Calculated properties

- CsIBr2 [R-3m]: PBEsol+D3(BJ) m_e* 0.71 m0